Calculated properties

Q: What does RPBE ΔSCF on r2SCAN+rVV10 geometries give for a surface Co atom (bonded to 9 Co, and to 2 C and Ru of the adsorbate; 0.3 Å above the adsorbate-free surface's top heavy atom) beside intact adsorbed RuCp2 on bare Co(0001) (coverage 1.19 per nm²) (remark: its lab check passed, but had no case like this; partly dissociated, with a bond stretched by over 18%; its calibration, in a metal, may not carry over; at best metastable, as a reacted form is lower; about the mean of a spin-split line)?
A: The Co 2p3/2 binding energy (referenced to the Fermi level, calibrated to one measured line) is 778.23 eV.

Task: estimate the RPBE ΔSCF on r2SCAN+rVV10 geometries result for a surface Co atom (bonded to H and 7 Si, and to B of the adsorbate; 0.4 Å below the adsorbate-free surface's top heavy atom) beside intact adsorbed BH3 on CoSi2(111) (bare, Si-Co-Si termination) (at a coverage of 0.91/nm²) (remark: its lab check passed, but had no case like this; its calibration, in a metal, may not carry over).
Answer: Co 2p3/2 binding energy (referenced to the Fermi level, calibrated to one measured line) 778.53 eV